Compound & Space group & System & Functional & Remark & Result \\
\hline
clean Si(001)-2×1 & - & band of the bend of GeH bonded to three Si (2 modes per cell) at the reacting site after the step SiH3CH3(g) → SiH2CH3* + H* (at neighbouring atoms of two dimers in one row (bare Ge and bare Ge)), 2.4 nm² cell & r²SCAN+rVV10 & the product may have lower forms & harmonic wavenumber (intensity-weighted mean) 571 cm-1; harmonic wavenumber with D in place of H 406 cm-1 \\
quartz (silica) & P3$_{2}$21, #154 & Ge-on-Si substitution next to a C-on-Si substitution ($\mathrm{Ge_{Si}}$–$\mathrm{C_{Si}}$), charge 0, C1 symmetry, local vibrational mode: the 3rd highest of 5, in a phonon gap & PBEsol at r²SCAN's lattice & its lab check passed, but had no case like this & harmonic wavenumber 947 cm-1 \\